DFT results

r2SCAN + SOC gives Ca2 Mn1 Te3 in Cmcm, No. 63 an orbital moments (spins along a, Mn) of 0.039 μB and an orbital moments (spins along c, Mn) of 0.031 μB.
r2SCAN + SOC gives RbRuF6 in R-3m an orbital moments (spins along c, Ru) of -0.027 μB and an orbital moments (spins along a, Ru) of -0.029 μB.